Compound, Symmetry, Case, Theory, Remark, Compression modulus [GPa]
WPt5, P4/mmm, on the lattice of CrPt5, PBEsol, -, 375
Hf₂AuNiCu₂In₂, P4̄m2, -, PBEsol, -, 148
YAl, Cmcm, -, SevenNet-0 (machine-learned potential), -, 59
Cs₂Rh₂NiS₄, Cm, -, PET-OMat-S (machine-learned potential), -, 23
TiNiO₃, R3c, -, PBEsol, not the ground state, 208
lanthanum tantalate, I4₁/amd, -, PBEsol, -, 118
Nb₃V, Cmcm, -, SevenNet-0 (machine-learned potential), -, 172
C5P4, R3c, -, rev-vdW-DF2, -, 7
Fe₃ZnCd₂, P4/mmm, -, SevenNet-l3i5 (machine-learned potential), -, 120
MgHgPb₂P₄, I4̄, lattice fixed to that of MgHgSn₂P₄, PET-OMAD-S (machine-learned potential), -, 69
Au₄AgSb, Cmmm, -, PET-MAD-S 1.6 (machine-learned potential), -, 99
KNaNb₂S₆, Cm, -, PBEsol, -, 35